DFT-PBEsol predicts that a neutral Sb vacancy (site 1 of 4) in Ga7PAs2Sb4 (Imm2) (28-atom cell, from the pure elements) has a defect formation energy of 2.44 eV.

DFT (LDA) predicts that a neutral tellurium monovacancy (site 1 of 4) in MoW2Se2Te4 (No. 156) (vs. pure elements, 36 atoms/cell) (remark: doubtful: it includes the strain energy of another functional's geometry) has a defect formation energy of 2.92 eV.

PET-OMat-S (machine-learned potential) gives a neutral nickel monovacancy in Zn3Ni2PtZr3 (No. 157) (vs. pure elements, 27 atoms/cell) a defect formation energy of 1.70 eV.

DFT-HSE06 gives a neutral fluorine monovacancy (6-fold site) in RbCuF3 (rubidium copper trifluoride) (No. 127) (vs. pure elements, 30 atoms/cell) (remark: doubtful: it includes the strain energy of another functional's geometry) a defect formation energy of 2.68 eV.

DFT-HSE06 predicts that a neutral scandium monovacancy in Zr3ScN (No. 221) (vs. pure elements, 35 atoms/cell) (remark: doubtful: it includes the strain energy of another functional's geometry) has a defect formation energy of 2.43 eV.

DFT-HSE06 gives a neutral H interstitial in Rb2CdZn2O4 (C2/m) (36-atom cell, from the pure elements) (remark: doubtful: it includes the strain energy of another functional's geometry) a defect formation energy of 0.99 eV.

DFT (LDA) gives a neutral chlorine monovacancy in MnN4H8Cl2 (dichlorobis(hydrazine)manganese(II)) (No. 12) (vs. pure elements, 45 atoms/cell) (remark: doubtful: it includes the strain energy of another functional's geometry) a defect formation energy of 4.19 eV.

DFT-r2SCAN gives a neutral cadmium antisite on the tin site in Sn2CdPb3S6 (No. 2) (vs. pure elements, 36 atoms/cell) (remark: doubtful: it includes the strain energy of another functional's geometry) a defect formation energy of -0.56 eV.